Simulation summary

Task: estimate the SevenNet-0 (machine-learned potential) result for a neutral vacant H site in Sr₂AsH [P4/mmm, no. 123] (32 atoms per supercell, pure elements as reference).
Answer: E_form 0.84 eV

Task: estimate the PBE+D4 result for a neutral S-on-Se antisite (site 1 of 2) in Hg6S3Se2Te [P3m1] (36-atom cell, from the pure elements) (remark: doubtful: it includes the strain energy of another functional's geometry).
Answer: E_form -0.08 eV

Task: estimate the r²SCAN+SOC result for a neutral Ta vacancy in TiTaC2 [P4/mmm] (32-atom cell, from the pure elements) (remark: doubtful: it includes the strain energy of another functional's geometry).
Answer: E_form 6.55 eV

Task: estimate the GGA-PBEsol result for a neutral vacant O site (next to 5 Mg and 1 Zn) in Mg₂ZnO₃ [P2₁/m, no. 11] (24 atoms per supercell, pure elements as reference).
Answer: E_form 5.96 eV

Q: What does GGA-PBE give for a neutral In vacancy (next to 3 As and 1 P) in In8PAs7 [I-42m] (32-atom cell, from the pure elements) (remark: doubtful: it includes the strain energy of another functional's geometry)?
A: The E_form is 2.86 eV.

Task: estimate the r²SCAN result for a neutral Li-on-In antisite defect in chalcopyrite lithium indium telluride (32 atoms per supercell, pure elements as reference).
Answer: E_form 1.56 eV

Task: estimate the PBE+D3(BJ) result for neutral Cu in an interstitial position in aluminum arsenide (As-rich environment, 54 atoms per supercell) (remark: doubtful: it includes the strain energy of another functional's geometry).
Answer: E_form 1.83 eV

In experiments on Si (Fd-3m), the vacancy formation energy is 3.85 eV (neutral vacancy).
Q: What does GGA-PBE give for a neutral single vacancy in silicon (32 atoms per supercell, pure elements as reference)?
A: The E_form is 3.75 eV.